Simulation summary

crystal & case & functional & remark & infrared intensity (per cell, field normal to the surface) [km/mol] \\
\hline
α-cristobalite SiO₂(101) with a single-silanol density of 4.9 nm⁻² & band of the bend of CH bonded to two C and Ir (the 4th highest in wavenumber of 8 such; one mode per cell) at the reacting site after the step O-H* + Ir(EtCp)(cod) → O-Ir(cod)* + EtCpH (cod = 1,5-cyclooctadiene), lateral cell size 1.6 nm² & PBEsol & not checked against measurements; another conformer than in r2SCAN+rVV10; the product may have lower forms & 6.1 \\